Relaxed structures from a DFT study of these cases:
- W(CO)6 adsorbed on a full inhibitor layer of (dimethylamino)trimethylsilane (bound by SiMe3(NMe2) → SiC5H14N* + ½ H2; 2.0 per nm²) on bare W(110)
- the reaction W(CO)6 → W(CO)5* + CO* at a full inhibitor layer of (dimethylamino)trimethylsilane (bound by SiMe3(NMe2) → SiC5H14N* + ½ H2; 2.0 per nm²) on bare W(110)
- W(CO)6 adsorbed on a full inhibitor layer of (dimethylamino)trimethylsilane (bound by SiMe3(NMe2) → SiC5H14N* + ½ H2; 2.0 per nm²), less one molecule per cell, on bare W(110)
- the reaction W(CO)6 → W(CO)5* + CO* at a full inhibitor layer of (dimethylamino)trimethylsilane (bound by SiMe3(NMe2) → SiC5H14N* + ½ H2; 2.0 per nm²), less one molecule per cell, on bare W(110)

They can include metastable forms and reference structures, such as a clean host or a free molecule. Learned potentials proposed many of the starting structures, and made any amorphous part.

A slab (C21H42N3O6Si3W85), relaxed in r2SCAN+rVV10 with the first 42 atoms held:
160
Lattice="12.9382 0 0 -5.9863 11.47 0 0 0 30" pbc="T T F"
W 3.862 0.273 6
W 11.586 0.819 6
W 6.373 1.365 6
W 1.159 1.912 6
W 8.883 2.458 6
W 3.669 3.004 6
W -1.545 3.55 6
W 6.179 4.096 6
W 0.965 4.643 6
W 8.69 5.189 6
W 3.476 5.735 6
W -1.738 6.281 6
W 5.986 6.827 6
W 0.772 7.374 6
W 8.497 7.92 6
W 3.283 8.466 6
W -1.931 9.012 6
W 5.793 9.558 6
W 0.579 10.104 6
W -4.635 10.651 6
W 3.09 11.197 6
W 0 0 8.235
W 7.724 0.546 8.235
W 2.51 1.092 8.235
W 10.235 1.639 8.235
W 5.021 2.185 8.235
W -0.193 2.731 8.235
W 7.531 3.277 8.235
W 2.317 3.823 8.235
W 10.042 4.37 8.235
W 4.828 4.916 8.235
W -0.386 5.462 8.235
W 7.338 6.008 8.235
W 2.124 6.554 8.235
W -3.09 7.101 8.235
W 4.635 7.647 8.235
W -0.579 8.193 8.235
W 7.145 8.739 8.235
W 1.931 9.285 8.235
W -3.283 9.832 8.235
W 4.441 10.378 8.235
W -0.772 10.924 8.235
W 5.805 9.551 10.438
W 3.872 0.272 10.463
W 11.594 0.832 10.478
W 6.376 1.383 10.461
W 1.163 1.919 10.485
W 8.891 2.463 10.489
W 3.662 2.992 10.483
W -1.537 3.568 10.474
W 6.178 4.106 10.477
W 0.952 4.63 10.497
W 8.683 5.184 10.485
W 3.46 5.717 10.473
W -1.752 6.267 10.479
W 5.972 6.824 10.461
W 0.77 7.377 10.481
W 8.486 7.902 10.472
W 3.278 8.472 10.471
W -1.937 9.01 10.457
W 0.592 10.115 10.479
W -4.626 10.663 10.469
W 3.08 11.192 10.473
W 0.026 0.003 12.62
W 10.297 1.661 12.619
W 5.084 2.171 12.62
W 4.77 4.897 12.623
W 2.125 6.556 12.605
W -3.14 7.09 12.637
W 4.587 7.671 12.586
W -0.597 8.219 12.585
W 7.117 8.762 12.59
W -3.279 9.793 12.599
W 4.425 10.348 12.602
W -0.711 10.921 12.578
W 7.789 0.527 12.677
W 2.57 1.042 12.694
W -0.155 2.707 12.734
W 7.562 3.258 12.67
W 2.286 3.829 12.703
W 9.993 4.387 12.732
W -0.436 5.495 12.716
W 7.267 6.055 12.703
W 1.878 9.243 12.801
C 9.473 0.269 14.298
H 4.319 10.908 14.453
H 10.047 1.149 14.725
C 0.958 3.057 14.709
H 7.897 3.351 14.729
C 8.903 3.898 14.668
H 1.93 3.64 14.816
H 6.636 11.043 14.838
O -0.268 5.841 14.895
H -3.098 7.507 14.922
N 2.735 0.787 15.038
H 4.792 1.213 14.99
H 4.919 5.607 15.004
H -3.955 10.257 15.042
H -2.184 10.433 15.035
N 6.984 6.088 15.066
H 9.527 3.196 15.236
H 0.266 3.71 15.245
H 5.77 7.804 15.236
H 7.507 8.148 15.158
N 1.831 9.426 15.197
H 5.991 4.223 15.348
H -0.03 8.419 15.321
H 2.138 7.348 15.402
H 3.614 8.309 15.433
H -0.134 10.183 15.361
C -3.116 10.844 15.441
H 3.779 2.592 15.471
C 5.835 5.284 15.537
C 3.906 1.514 15.574
C 6.756 7.461 15.564
C 12.807 0.222 15.718
H 6.62 1.192 15.699
Si 1.219 1.507 15.691
Si 8.539 5.408 15.692
C 0.443 9.327 15.709
Si 2.521 11.039 15.733
C -3.238 6.864 15.813
C 2.58 8.278 15.772
H 11.864 0.727 15.934
C -0.146 5.912 16.056
H -2.251 6.538 16.127
C 7.271 0.759 16.454
H -3.095 10.73 16.534
H 7.018 10.995 16.541
H 4.085 1.261 16.626
H 5.656 5.446 16.607
H -3.613 7.533 16.596
H 6.793 7.498 16.663
H 0.428 9.296 16.806
H 7.863 1.572 16.888
H 2.546 8.286 16.866
H 4.539 10.033 16.863
C 3.705 10.68 17.144
O 3.062 4.805 17.202
H 6.675 0.321 17.258
O 11.325 2.986 17.306
H 10.111 0.157 17.495
C 1.563 1.713 17.54
H 7.527 4.053 17.538
C 8.247 4.872 17.474
C 1.978 5.006 17.516
C -0.953 3.882 17.588
H 2.309 2.464 17.792
H 1.926 0.755 17.927
H 9.182 4.51 17.908
H 3.187 10.222 17.991
H 0.653 1.936 18.096
W 0.093 5.573 18.075
H 7.894 5.687 18.113
C -1.638 6.452 18.718
C 0.908 7.333 18.716
O -2.547 7.01 19.137
O 1.307 8.307 19.177
C 0.411 4.785 19.923
O 0.608 4.288 20.938

A slab (C21H42N3O6Si3W85), relaxed in r2SCAN+rVV10 with the first 42 atoms held:
160
Lattice="12.9382 0 0 -5.9863 11.47 0 0 0 30" pbc="T T F"
W 3.862 0.273 6
W 11.586 0.819 6
W 6.373 1.365 6
W 1.159 1.912 6
W 8.883 2.458 6
W 3.669 3.004 6
W -1.545 3.55 6
W 6.179 4.096 6
W 0.965 4.643 6
W 8.69 5.189 6
W 3.476 5.735 6
W -1.738 6.281 6
W 5.986 6.827 6
W 0.772 7.374 6
W 8.497 7.92 6
W 3.283 8.466 6
W -1.931 9.012 6
W 5.793 9.558 6
W 0.579 10.104 6
W -4.635 10.651 6
W 3.09 11.197 6
W 0 0 8.235
W 7.724 0.546 8.235
W 2.51 1.092 8.235
W 10.235 1.639 8.235
W 5.021 2.185 8.235
W -0.193 2.731 8.235
W 7.531 3.277 8.235
W 2.317 3.823 8.235
W 10.042 4.37 8.235
W 4.828 4.916 8.235
W -0.386 5.462 8.235
W 7.338 6.008 8.235
W 2.124 6.554 8.235
W -3.09 7.101 8.235
W 4.635 7.647 8.235
W -0.579 8.193 8.235
W 7.145 8.739 8.235
W 1.931 9.285 8.235
W -3.283 9.832 8.235
W 4.441 10.378 8.235
W -0.772 10.924 8.235
W 5.805 9.547 10.443
W 3.868 0.27 10.473
W 11.585 0.824 10.469
W 6.368 1.379 10.465
W 1.167 1.918 10.477
W 8.883 2.459 10.488
W 3.667 2.986 10.473
W -1.543 3.55 10.464
W 6.184 4.114 10.475
W 0.956 4.639 10.474
W 8.683 5.183 10.488
W 3.472 5.724 10.463
W -1.744 6.265 10.481
W 5.981 6.829 10.47
W 0.776 7.387 10.478
W 8.489 7.906 10.475
W 3.281 8.471 10.477
W -1.932 9.015 10.466
W 0.584 10.111 10.487
W -4.623 10.669 10.475
W 3.073 11.186 10.472
W 0.025 0.03 12.609
W 10.273 1.651 12.615
W 5.06 2.177 12.606
W 2.292 3.863 12.639
W 4.788 4.921 12.609
W -0.407 5.472 12.634
W 2.122 6.574 12.618
W -3.108 7.085 12.62
W 4.597 7.668 12.602
W -0.589 8.186 12.623
W 7.135 8.769 12.602
W -3.272 9.815 12.613
W 4.436 10.357 12.612
W -0.74 10.915 12.616
W 7.766 0.51 12.669
W -0.184 2.709 12.681
W 7.552 3.261 12.667
W 9.99 4.379 12.727
W 7.307 6.058 12.742
W 2.519 1.079 12.754
W 1.889 9.232 12.811
C 9.403 0.268 14.31
C 0.771 3.531 14.546
H 4.22 10.897 14.498
C 8.929 3.782 14.649
H 1.823 3.991 14.637
H 7.878 3.328 14.713
H 9.964 1.124 14.771
N 2.536 1.228 15.129
H 4.605 1.661 15.082
H 0.198 4.328 15.054
N 7.23 6.13 15.135
H 12.411 0.064 15.194
H 9.507 3.02 15.189
H 5.125 5.938 15.184
H -2.656 7.201 15.21
N 1.947 9.32 15.195
H 6.293 8.018 15.31
H 8.065 8.08 15.251
H 3.589 3.064 15.411
H 6 4.415 15.43
H 2.743 7.374 15.385
H 3.956 8.661 15.426
H -0.162 9.527 15.392
H -4.162 10.714 15.385
H -2.405 10.89 15.44
H 0.442 7.871 15.492
H 5.935 0.284 15.55
C 3.706 1.999 15.614
C 7.213 7.523 15.645
Si 1.007 2.054 15.676
Si 8.706 5.261 15.748
C 6.005 5.482 15.661
Si 2.325 11.041 15.673
C -3.35 11.349 15.742
C 2.953 8.383 15.754
C 0.644 8.906 15.78
C -0.337 0.796 15.988
C -2.826 6.465 16.006
H -1.891 5.902 16.097
C 6.779 0.477 16.208
H 11.666 1.339 16.152
H 6.965 1.555 16.177
H 3.863 1.838 16.687
H 5.929 5.621 16.747
H 7.236 7.541 16.743
H -3.381 11.415 16.839
H -0.109 0.25 16.91
H -2.989 7.012 16.941
H 2.909 8.385 16.85
H 0.673 8.971 16.878
H 4.371 10.54 17.073
H 6.516 0.202 17.234
O 1.174 6.014 17.225
C 3.388 10.989 17.224
C 1.345 2.7 17.417
H 2.131 3.454 17.436
H 7.582 3.846 17.509
C 8.329 4.642 17.49
H 9.528 0.549 17.563
H 0.433 3.163 17.807
H 9.252 4.237 17.916
H 2.89 10.457 18.041
H 1.624 1.9 18.109
C 1.949 6.008 18.066
H 7.994 5.439 18.161
O 4.926 3.569 18.395
O 5.24 8.11 18.399
C 4.318 4.436 18.831
C 4.512 7.338 18.829
W 3.24 5.967 19.659
C 1.994 4.587 20.524
C 2.173 7.501 20.499
O 1.304 3.81 21
O 1.579 8.363 20.96
C 4.444 5.889 21.313
O 5.106 5.844 22.244

A slab (C15H42N3Si3W84), relaxed in r2SCAN+rVV10 with the first 42 atoms held:
147
Lattice="12.9382 0 0 -5.9863 11.47 0 0 0 25" pbc="T T F"
W 3.862 0.273 6
W 11.586 0.819 6
W 6.373 1.365 6
W 1.159 1.912 6
W 8.883 2.458 6
W 3.669 3.004 6
W -1.545 3.55 6
W 6.179 4.096 6
W 0.965 4.643 6
W 8.69 5.189 6
W 3.476 5.735 6
W -1.738 6.281 6
W 5.986 6.827 6
W 0.772 7.374 6
W 8.497 7.92 6
W 3.283 8.466 6
W -1.931 9.012 6
W 5.793 9.558 6
W 0.579 10.104 6
W -4.635 10.651 6
W 3.09 11.197 6
W 0 0 8.235
W 7.724 0.546 8.235
W 2.51 1.092 8.235
W 10.235 1.639 8.235
W 5.021 2.185 8.235
W -0.193 2.731 8.235
W 7.531 3.277 8.235
W 2.317 3.823 8.235
W 10.042 4.37 8.235
W 4.828 4.916 8.235
W -0.386 5.462 8.235
W 7.338 6.008 8.235
W 2.124 6.554 8.235
W -3.09 7.101 8.235
W 4.635 7.647 8.235
W -0.579 8.193 8.235
W 7.145 8.739 8.235
W 1.931 9.285 8.235
W -3.283 9.832 8.235
W 4.441 10.378 8.235
W -0.772 10.924 8.235
W 5.805 9.547 10.444
W 3.865 0.269 10.478
W 11.583 0.821 10.467
W 6.367 1.377 10.466
W 1.168 1.917 10.476
W 8.882 2.459 10.487
W 3.671 2.984 10.465
W -1.54 3.554 10.467
W 6.186 4.115 10.473
W 0.956 4.642 10.469
W 8.686 5.183 10.49
W 3.475 5.727 10.459
W -1.745 6.268 10.481
W 5.985 6.831 10.469
W 0.773 7.385 10.483
W 8.49 7.907 10.477
W 3.281 8.471 10.476
W -1.932 9.017 10.469
W 0.581 10.11 10.489
W -4.623 10.669 10.478
W 3.07 11.184 10.472
W 0.023 0.029 12.609
W 10.264 1.646 12.613
W 5.056 2.176 12.599
W 2.303 3.869 12.61
W 4.793 4.925 12.604
W 2.134 6.587 12.614
W -3.102 7.083 12.621
W 4.602 7.67 12.603
W -0.588 8.18 12.626
W 7.135 8.771 12.607
W -3.275 9.825 12.618
W 4.439 10.357 12.616
W -0.75 10.918 12.628
W 7.76 0.505 12.668
W -0.197 2.706 12.659
W 7.551 3.258 12.663
W 9.987 4.377 12.732
W -0.397 5.454 12.659
W 7.309 6.059 12.742
W 2.499 1.097 12.777
W 1.89 9.23 12.816
C 9.392 0.264 14.309
C 0.708 3.724 14.429
H 1.783 4.151 14.538
H 4.212 10.897 14.503
C 8.931 3.771 14.647
H 7.886 3.301 14.705
H 9.944 1.119 14.779
H 0.158 4.563 14.916
N 7.202 6.093 15.147
N 2.445 1.399 15.168
H 4.535 1.704 15.176
H 9.514 3.012 15.187
H 5.102 5.856 15.153
H -2.7 7.202 15.229
N 1.962 9.296 15.209
H 6.237 7.964 15.307
H 8.005 8.053 15.316
H 12.311 0.336 15.354
H 3.595 3.183 15.362
H 6.006 4.348 15.387
H 2.794 7.367 15.405
H 3.984 8.674 15.418
H -0.155 9.437 15.405
H 5.885 0.225 15.517
H 0.505 7.807 15.535
H -4.342 10.926 15.484
C 3.642 2.132 15.648
C 5.983 5.41 15.641
H -2.582 11.032 15.564
Si 0.937 2.311 15.656
C 7.149 7.477 15.672
Si 2.299 11.03 15.659
C 2.474 0.07 15.834
Si 8.687 5.241 15.753
C 2.992 8.382 15.767
C 0.673 8.853 15.805
C -2.863 6.463 16.023
C -0.438 1.124 16.088
H 6.895 1.518 16.13
H -1.923 5.911 16.116
C 6.726 0.439 16.174
H 11.577 1.704 16.189
H 3.746 2.044 16.737
H 5.878 5.528 16.727
H 7.133 7.482 16.772
H 2.43 0.179 16.927
H 2.966 8.387 16.864
H 0.7 8.941 16.901
H -3.036 7.006 16.959
H -0.229 0.665 17.061
H 4.348 10.612 17.07
H 6.466 0.169 17.203
H 2.032 3.954 17.231
C 3.351 11.032 17.219
C 1.299 3.149 17.307
H 9.464 0.601 17.54
H 7.579 3.795 17.498
C 8.321 4.596 17.488
H 0.365 3.591 17.671
H 9.248 4.187 17.902
H 2.871 10.497 18.043
H 1.639 2.447 18.074
H 7.985 5.379 18.175

A slab (C21H42N3O6Si3W85), relaxed in r2SCAN+rVV10 with the first 42 atoms held:
160
Lattice="12.9382 0 0 -5.9863 11.47 0 0 0 30" pbc="T T F"
W 3.862 0.273 6
W 11.586 0.819 6
W 6.373 1.365 6
W 1.159 1.912 6
W 8.883 2.458 6
W 3.669 3.004 6
W -1.545 3.55 6
W 6.179 4.096 6
W 0.965 4.643 6
W 8.69 5.189 6
W 3.476 5.735 6
W -1.738 6.281 6
W 5.986 6.827 6
W 0.772 7.374 6
W 8.497 7.92 6
W 3.283 8.466 6
W -1.931 9.012 6
W 5.793 9.558 6
W 0.579 10.104 6
W -4.635 10.651 6
W 3.09 11.197 6
W 0 0 8.235
W 7.724 0.546 8.235
W 2.51 1.092 8.235
W 10.235 1.639 8.235
W 5.021 2.185 8.235
W -0.193 2.731 8.235
W 7.531 3.277 8.235
W 2.317 3.823 8.235
W 10.042 4.37 8.235
W 4.828 4.916 8.235
W -0.386 5.462 8.235
W 7.338 6.008 8.235
W 2.124 6.554 8.235
W -3.09 7.101 8.235
W 4.635 7.647 8.235
W -0.579 8.193 8.235
W 7.145 8.739 8.235
W 1.931 9.285 8.235
W -3.283 9.832 8.235
W 4.441 10.378 8.235
W -0.772 10.924 8.235
W -1.723 6.281 10.444
W 0.78 7.349 10.449
W 0.584 10.078 10.445
W -4.636 10.637 10.432
W 3.856 0.265 10.484
W 11.577 0.821 10.489
W 6.364 1.346 10.486
W 1.164 1.916 10.481
W 8.878 2.465 10.462
W 3.678 3 10.487
W -1.55 3.552 10.482
W 6.163 4.109 10.466
W 0.973 4.625 10.478
W 8.678 5.196 10.494
W 3.472 5.728 10.467
W 5.998 6.842 10.498
W 8.487 7.91 10.486
W 3.3 8.489 10.475
W -1.928 9.011 10.476
W 5.775 9.585 10.473
W 3.107 11.219 10.503
W 0.009 0.012 12.602
W 7.715 0.506 12.606
W 2.5 1.04 12.641
W 5.053 2.258 12.649
W 7.563 3.215 12.627
W 10.042 4.389 12.616
W 4.796 4.92 12.632
W 2.115 6.55 12.58
W 4.637 7.659 12.596
W 1.911 9.301 12.582
W -3.298 9.859 12.625
W 10.24 1.607 12.735
W -0.147 2.777 12.655
W 2.258 3.882 12.725
W -0.455 5.49 12.695
W -3.163 7.078 12.718
W -0.542 8.176 12.656
W 7.144 8.752 12.699
W 7.315 5.941 12.761
W -0.777 10.896 12.762
W 4.442 10.407 12.868
C 4.356 0.602 14.044
C -4.153 8.251 14.123
C 9.067 3.262 14.343
C -1.049 6.961 14.312
C 11.528 0.344 14.425
H 12.671 0.368 14.583
H 11.29 1.443 14.61
O 3.718 1.569 14.556
H 9.791 4.101 14.639
H 3.919 7.57 14.647
H 0.088 3.245 14.705
C 1.226 3.255 14.657
H 5.088 4.231 14.668
O 7.632 8.568 14.703
H 9.515 2.34 14.788
O -0.775 5.824 14.818
H 1.947 8.868 14.801
W -2.058 8.811 14.937
H 1.532 2.255 14.993
H 1.49 6.468 15.042
H 5.539 8.282 15.128
N 3.918 9.619 15.098
H 4.936 5.964 15.19
N 6.905 5.221 15.25
C 4.471 8.289 15.313
C 5.45 5.026 15.37
C 2.497 9.592 15.45
H 2.05 10.575 15.36
H 6.903 1.344 15.642
Si 7.778 3.672 15.678
C -3.256 10.216 15.708
H 5.574 2.446 15.853
Si 4.87 10.91 15.904
C 1.835 6.102 16.018
C -0.665 9.759 16.004
C 6.613 2.278 16.131
H 2.908 6.264 16.084
H 6.705 7.161 16.055
Si 1.461 4.283 16.241
H 8.318 6.495 16.188
O -3.973 10.967 16.214
H 5.139 4.643 16.348
C 7.262 6.257 16.254
H 4.271 7.914 16.326
H 8.939 0.991 16.38
C -2.353 7.665 16.526
H 2.341 9.212 16.467
H 6.86 9.547 16.567
O 0.026 10.349 16.723
H 2.331 1.657 16.77
H -0.977 4.36 16.769
H 1.337 6.719 16.772
C 9.727 0.49 16.937
N 2.84 3.665 17.13
H 9.538 4.8 17.092
C 6.117 10.171 17.06
H 6.645 2.116 17.214
C 8.81 3.998 17.207
C -0.082 3.999 17.277
H 7.026 5.919 17.269
H 10.336 1.246 17.44
H 9.358 3.084 17.438
C 2.815 2.266 17.526
H -0.202 2.927 17.474
O -2.426 6.986 17.459
H 6.651 10.976 17.571
H 3.833 1.879 17.65
H 3.261 11.358 17.713
H 5.6 9.582 17.824
H 3.468 5.514 17.942
H 8.19 4.226 18.078
H -0.02 4.506 18.244
C 3.384 4.462 18.215
H 2.284 2.116 18.48
H 4.389 4.103 18.476
H 2.778 4.399 19.134

A slab (C16H28N2O6Si2W85), relaxed in r2SCAN+rVV10 with the first 42 atoms held:
139
Lattice="12.9382 0 0 -5.9863 11.47 0 0 0 25" pbc="T T F"
W 3.862 0.273 6
W 11.586 0.819 6
W 6.373 1.365 6
W 1.159 1.912 6
W 8.883 2.458 6
W 3.669 3.004 6
W -1.545 3.55 6
W 6.179 4.096 6
W 0.965 4.643 6
W 8.69 5.189 6
W 3.476 5.735 6
W -1.738 6.281 6
W 5.986 6.827 6
W 0.772 7.374 6
W 8.497 7.92 6
W 3.283 8.466 6
W -1.931 9.012 6
W 5.793 9.558 6
W 0.579 10.104 6
W -4.635 10.651 6
W 3.09 11.197 6
W 0 0 8.235
W 7.724 0.546 8.235
W 2.51 1.092 8.235
W 10.235 1.639 8.235
W 5.021 2.185 8.235
W -0.193 2.731 8.235
W 7.531 3.277 8.235
W 2.317 3.823 8.235
W 10.042 4.37 8.235
W 4.828 4.916 8.235
W -0.386 5.462 8.235
W 7.338 6.008 8.235
W 2.124 6.554 8.235
W -3.09 7.101 8.235
W 4.635 7.647 8.235
W -0.579 8.193 8.235
W 7.145 8.739 8.235
W 1.931 9.285 8.235
W -3.283 9.832 8.235
W 4.441 10.378 8.235
W -0.772 10.924 8.235
W 6.381 1.368 10.434
W 0.939 4.636 10.447
W 3.878 0.274 10.476
W 11.575 0.831 10.466
W 1.16 1.904 10.492
W 8.882 2.458 10.482
W 3.671 2.994 10.478
W -1.546 3.57 10.457
W 6.176 4.097 10.49
W 8.685 5.191 10.476
W 3.459 5.721 10.474
W -1.752 6.278 10.469
W 5.985 6.83 10.457
W 0.77 7.378 10.487
W 8.496 7.918 10.495
W 3.281 8.471 10.468
W -1.925 9.013 10.459
W 5.81 9.566 10.466
W 0.587 10.11 10.479
W -4.622 10.663 10.49
W 3.079 11.176 10.478
W 7.764 0.5 12.645
W 10.26 1.62 12.62
W 7.577 3.242 12.632
W 4.831 4.98 12.604
W 2.148 6.56 12.597
W -3.1 7.064 12.621
W 4.595 7.664 12.602
W -0.589 8.209 12.599
W 7.088 8.723 12.603
W 4.43 10.359 12.631
W -0.747 10.929 12.595
W 2.537 1.069 12.664
W 5.055 2.178 12.74
W -0.245 2.718 12.66
W 2.366 3.85 12.706
W 9.988 4.372 12.678
W -0.389 5.454 12.72
W 7.306 6.052 12.742
W -3.252 9.828 12.706
W 1.881 9.228 12.81
W -5.933 11.46 12.803
C 3.377 2.645 14.112
C -4.861 10.441 14.129
C 9.316 0.236 14.331
C 0.231 3.983 14.307
C 9.008 3.766 14.609
H 4.082 10.843 14.551
O 4.568 2.5 14.706
H 7.98 3.28 14.699
O -0.155 5.086 14.826
O -4.027 9.819 14.831
H 9.848 1.053 14.867
H -2.882 7.403 14.864
W 1.321 2.217 14.952
H 5.097 5.543 15.097
N 7.168 5.993 15.091
N 1.844 9.256 15.144
H 9.623 3.041 15.159
H -0.291 9.33 15.245
H 5.64 0.191 15.321
H 6.142 4.124 15.314
H 6.029 7.756 15.323
H 2.729 7.352 15.409
H 0.428 7.707 15.405
H 7.783 8.013 15.38
H 3.873 8.702 15.471
C 6.027 5.174 15.567
Si 2.096 11.011 15.616
Si 8.75 5.293 15.651
C -2.917 6.662 15.689
C 6.98 7.344 15.676
C 0.539 8.763 15.672
H -1.919 6.231 15.775
C 2.874 8.377 15.765
C -0.325 1.601 15.92
C 6.467 0.375 16.008
C 2.437 0.92 16.039
H 6.609 1.46 16.011
C 1.826 3.58 16.307
O 11.668 1.282 16.504
H -3.105 7.283 16.573
O 3.103 0.274 16.714
H 5.901 5.275 16.652
H 6.949 7.289 16.773
H 0.506 8.848 16.766
H 2.786 8.389 16.856
H 6.152 0.078 17.014
O 2.112 4.425 17.035
H 4.042 10.638 17.177
C 3.031 11.04 17.239
C 8.567 4.748 17.437
H 7.877 3.909 17.548
H 9.107 0.612 17.56
H 9.546 4.414 17.795
H 2.485 10.505 18.021
H 8.239 5.553 18.1

A slab (C16H28N2O6Si2W85), relaxed in r2SCAN+rVV10 with the first 42 atoms held:
139
Lattice="12.9382 0 0 -5.9863 11.47 0 0 0 25" pbc="T T F"
W 3.862 0.273 6
W 11.586 0.819 6
W 6.373 1.365 6
W 1.159 1.912 6
W 8.883 2.458 6
W 3.669 3.004 6
W -1.545 3.55 6
W 6.179 4.096 6
W 0.965 4.643 6
W 8.69 5.189 6
W 3.476 5.735 6
W -1.738 6.281 6
W 5.986 6.827 6
W 0.772 7.374 6
W 8.497 7.92 6
W 3.283 8.466 6
W -1.931 9.012 6
W 5.793 9.558 6
W 0.579 10.104 6
W -4.635 10.651 6
W 3.09 11.197 6
W 0 0 8.235
W 7.724 0.546 8.235
W 2.51 1.092 8.235
W 10.235 1.639 8.235
W 5.021 2.185 8.235
W -0.193 2.731 8.235
W 7.531 3.277 8.235
W 2.317 3.823 8.235
W 10.042 4.37 8.235
W 4.828 4.916 8.235
W -0.386 5.462 8.235
W 7.338 6.008 8.235
W 2.124 6.554 8.235
W -3.09 7.101 8.235
W 4.635 7.647 8.235
W -0.579 8.193 8.235
W 7.145 8.739 8.235
W 1.931 9.285 8.235
W -3.283 9.832 8.235
W 4.441 10.378 8.235
W -0.772 10.924 8.235
W 3.68 2.985 10.449
W -1.759 6.277 10.45
W 3.88 0.268 10.481
W 11.582 0.831 10.456
W 6.37 1.362 10.463
W 1.154 1.91 10.479
W 8.867 2.455 10.477
W -1.541 3.573 10.454
W 6.172 4.099 10.486
W 0.951 4.637 10.465
W 8.68 5.188 10.472
W 3.46 5.725 10.477
W 5.984 6.83 10.457
W 0.773 7.375 10.488
W 8.491 7.915 10.487
W 3.288 8.473 10.466
W -1.916 9.017 10.457
W 5.805 9.564 10.471
W 0.595 10.117 10.5
W -4.621 10.668 10.482
W 3.089 11.181 10.493
W 2.549 1.116 12.649
W 10.292 1.631 12.613
W 7.569 3.243 12.624
W 4.824 4.955 12.604
W 2.168 6.574 12.607
W -3.104 7.064 12.609
W 4.593 7.677 12.612
W -0.588 8.176 12.581
W 7.072 8.707 12.608
W 4.421 10.366 12.646
W 7.737 0.505 12.731
W 5.036 2.215 12.727
W -0.219 2.696 12.657
W 2.317 3.873 12.702
W 10.013 4.371 12.671
W -0.433 5.427 12.714
W 7.315 6.064 12.742
W -3.285 9.796 12.667
W -0.78 10.914 12.706
W 1.896 9.211 12.815
W -5.906 11.454 12.791
C 9.522 0.36 14.129
C 0.804 4.253 14.107
C -4.861 10.392 14.096
C 3.411 2.133 14.314
H -1.825 10.757 14.547
H 3.942 10.815 14.494
C 8.969 3.712 14.566
H 7.941 3.218 14.656
O 0.084 5.203 14.705
O 4.576 2.314 14.819
O -3.987 9.822 14.803
H -2.901 7.31 14.936
H -0.423 8.259 14.865
Si 0.87 10.93 14.923
W 1.338 2.228 14.952
H 5.081 5.535 15.039
H 9.553 0.883 15.088
H 9.568 2.964 15.096
N 7.162 5.958 15.081
N 1.507 9.185 15.067
H 6.11 4.101 15.29
H 6.051 7.74 15.342
C -0.996 10.83 15.298
H 0.905 7.176 15.364
H 7.812 7.965 15.397
C 5.998 5.155 15.531
C 0.504 8.184 15.466
Si 8.723 5.208 15.654
C -2.909 6.544 15.735
C 6.996 7.305 15.685
H 4.763 0.288 15.824
C -0.506 2.373 15.766
H -1.917 6.086 15.757
H 3.069 7.975 15.795
H 3.436 9.702 15.826
H -1.204 9.978 15.946
C 2.652 8.969 15.981
C 1.599 0.751 16.314
O 11.438 2.476 16.347
C 2.134 3.479 16.274
H 7.045 1.392 16.422
C 7.373 0.351 16.511
H 0.194 8.337 16.509
H 5.842 5.264 16.611
H 8.44 0.345 16.722
H -3.051 7.118 16.658
H 6.968 7.235 16.781
O 2.633 4.242 16.976
H 2.318 9.029 17.023
O 1.725 0.005 17.179
C 8.494 4.62 17.418
H 0.861 11.384 17.366
H 7.781 3.797 17.496
H 9.458 4.248 17.778
H 8.177 5.416 18.096
